Mg3RhAl3Ge2 in P-62m, #189 by DFT-r2SCAN -> plasma frequency 5.31 eV, rms Fermi velocity 6.82 ×10⁵ m/s, resistivity times mean free path 12.7 ×10⁻¹⁶ Ω m², lowest plasma frequency 5.11 eV, highest plasma frequency 5.68 eV, resistivity times mean free path along best axis 11.8 ×10⁻¹⁶ Ω m²
CaCr2O6 in C2/m by r2SCAN+U -> magnetic moment 0.00 μB per atom
FeAs4 in C2/m, #12 by DFT-r2SCAN -> bulk modulus 110 GPa
Nb2V3Mn in P6_3/mmc, #194 by DFT-r2SCAN -> electrons per atom (filled shells, Nb 4d) 4.3, band centre from the Fermi level (filled shells, Nb 4d) -1.96 eV, electrons per atom (filled shells, V 3d) 3.9, band centre from the Fermi level (filled shells, V 3d) -1.71 eV, electrons per atom (filled shells, Mn 3d) 5.9, band centre from the Fermi level (filled shells, Mn 3d) -2.07 eV
Ca2NiRhGa in Imm2, #44 by DFT-r2SCAN -> bulk modulus 73 GPa
Na4PaNp3Se8 in R-3m, #166 by r2SCAN+rVV10 -> electrons per atom (filled shells, Pa 6d) 2.4, electrons per atom (filled shells, Pa 5f) 1.9, band centre from the Fermi level (filled shells, Pa 5f) -0.93 eV, electrons per atom (filled shells, Np 6d) 2.0, electrons per atom (filled shells, Np 5f) 4.2, band centre from the Fermi level (filled shells, Np 5f) -1.32 eV
Ti4AlCN2 in P6_3/mmc, #194 by DFT-r2SCAN -> mean Bader charge (Ti) 1.60 e, mean Bader charge (Al) -0.84 e, mean Bader charge (C) -1.90 e, mean Bader charge (N) -1.82 e
Ni12CuGa3 in P4/mmm, #123 by DFT-r2SCAN -> formation energy -0.19 eV per atom